| Compound | Symmetry | Functional | Remark | ΔEf [eV atom⁻¹] |
|---|---|---|---|---|
| AgSbF6 | Fm-3m, no. 225 | SevenNet-l3i5 (machine-learned potential) | - | -2.09 |
| ScAuGa | P-62m | DFT (PBEsol) | - | -0.81 |
| TaNb2W4Ti | R-3m, no. 166 | DFT (LDA) | doubtful: it includes the strain energy of another functional's geometry | -0.05 |
| MoP2 | Pa-3, no. 205 | SevenNet-l3i5 (machine-learned potential) | - | -0.20 |
| WMo2Ni | P4/mmm, no. 123 | DFT (LDA) | doubtful: it includes the strain energy of another functional's geometry | 0.11 |
| Ni5Mn2Sb | I4/mmm, no. 139 | DFT (LDA) | doubtful: it includes the strain energy of another functional's geometry | -0.06 |
| ZrTaReMoS8 | Pmm2, no. 25 | DFT (r2SCAN) | doubtful: it includes the strain energy of another functional's geometry | -1.09 |
| ordered GeZnSe0.5Te1.5 | P3m1, no. 156 | DFT (LDA) | doubtful: it includes the strain energy of another functional's geometry | -0.04 |
| Sr3Cu2Sn2 | Immm, no. 71 | PET-MAD-S 1.6 (machine-learned potential) | - | -0.46 |
| Mo5Ag3 | Cmm2, no. 35 | PET-OMat-S (machine-learned potential) | - | 0.27 |
| Nb2WO8 | Cm, no. 8 | WC | doubtful: it includes the strain energy of another functional's geometry | -2.53 |
| ordered Ta0.625Nb0.375 | P4/mmm, no. 123 | SevenNet-l3i5 (machine-learned potential) | - | -0.01 |
| AuHg2AlS4 | I-42m, no. 121 | DFT (r2SCAN) | - | -0.46 |
| TiRuAs2O8 | Amm2, no. 38 | DFT (PBEsol) | - | -1.43 |
| GaAlNSb | P3m1, no. 156 | DFT (r2SCAN) | - | 0.01 |
| Cu3PS4 | P-43m | DFT (PBEsol) | - | -0.30 |